one-shot HSE06 on r2SCAN+rVV10 orbitals and geometries predicts that a free-standing (-111) film of 6 cation layers cut from monoclinic (P21/c) Hf0.5Zr0.5O2 (Hf and Zr in alternate planes, bare, doped with 2 Ga for Hf and 1 O vacancy per 44 Å² cell, dopants in the outermost cation layer) (remark: not checked against measurements; the k-mesh can miss a band edge) has an ionisation energy at the face closer to the dopants of 7.74 eV, an ionization potential on the side away from the dopants of 7.59 eV, an electron affinity χ on the dopant side of 2.64 eV, an electron affinity of the far surface of 2.49 eV and a calculated band gap Eg (counting any surface states) of 5.10 eV.

one-shot HSE06 on r2SCAN+rVV10 orbitals and geometries predicts that a free-standing (111) slab of monoclinic (P21/c) ZrO₂ with 6 cation layers (bare, doped with 2 N for O and 1 O vacancy per 49 Å² cell, dopants in the outermost cation layer) (remark: not checked against measurements; the k-mesh can miss a band edge) has an ionisation energy at the face closer to the dopants of 6.64 eV, an ionization potential on the side away from the dopants of 7.31 eV, an electron affinity χ on the dopant side of 1.98 eV, an electron affinity of the far surface of 2.66 eV and a calculated band gap Eg (counting any surface states) of 4.66 eV.

one-shot HSE06 on r2SCAN+rVV10 orbitals and geometries predicts that a free-standing (-111) slab of monoclinic (P21/c) HfO₂ with 6 cation layers (H₂O uptake: 2 per 44 Å² per face) (remark: not checked against measurements; sensitive to the arrangement of H; the k-mesh can miss a band edge) has a two-surface average ionization energy (IE) of 7.24 eV, an electron affinity averaged over both surfaces of 1.43 eV and a calculated band gap Eg (counting any surface states) of 5.81 eV.

one-shot HSE06 on r2SCAN+rVV10 orbitals and geometries predicts that a free-standing (-111) slab of monoclinic (P21/c) ZrO₂ with 6 cation layers (2×1 cell, bare, 2 La on Zr sites and 1 O vacancy per 89 Å² cell, dopants in the middle layers) (remark: not checked against measurements; the k-mesh can miss a band edge) has a surface ionization potential on the side where the vacuum level lies higher of 7.61 eV, an ionization energy of the surface with the lower vacuum level of 7.29 eV, an electron affinity of the surface with the higher vacuum level of 2.64 eV, an electron affinity of the surface with the lower vacuum level of 2.32 eV and a calculated band gap Eg (counting any surface states) of 4.96 eV.

HSE06 on r2SCAN+rVV10 geometries predicts that a free-standing (100) film of 6 cation layers cut from non-polar orthorhombic (Pbcn) Hf0.5Zr0.5O2 (indexed on a 4.9 × 5.7 × 5.2 Å cell, Hf and Zr in alternate planes, at -3% biaxial strain, bare) (remark: not checked against measurements; it may have no barrier to the lower form; only metastable; the k-mesh can miss a band edge) has a surface ionization potential on the side where the vacuum level lies higher of 7.88 eV, an ionization energy of the surface with the lower vacuum level of 7.62 eV, an electron affinity of the surface with the higher vacuum level of 3.17 eV and an electron affinity of the surface with the lower vacuum level of 2.91 eV.

one-shot HSE06 on r2SCAN+rVV10 orbitals and geometries predicts that a free-standing (-111) slab of monoclinic (P21/c) ZrO₂ with 6 cation layers (2×1 cell, bare, 2 Al on Zr sites and 1 O vacancy per 89 Å² cell, dopants in the outermost cation layer) (remark: not checked against measurements; the k-mesh can miss a band edge) has an ionisation energy at the face closer to the dopants of 7.22 eV, an ionization potential on the side away from the dopants of 7.60 eV, an electron affinity χ on the dopant side of 2.12 eV, an electron affinity of the far surface of 2.51 eV and a calculated band gap Eg (counting any surface states) of 5.09 eV.

one-shot HSE06 on r2SCAN+rVV10 orbitals and geometries gives a free-standing ZnO (100) thin film of 6 cation layers (body-centred tetragonal, P42/mnm) (planes indexed in a 5.5 × 5.5 × 3.3 Å lattice, (2×1) surface mesh, loading of 4 H₂O/36 Å² on each face) (remark: not checked against measurements; some molecules are loosely bound and turn easily; sensitive to the arrangement of H; the k-mesh can miss a band edge) a two-surface average ionization energy (IE) of 7.00 eV, an electron affinity averaged over both surfaces of 4.06 eV and a calculated band gap Eg (counting any surface states) of 2.93 eV.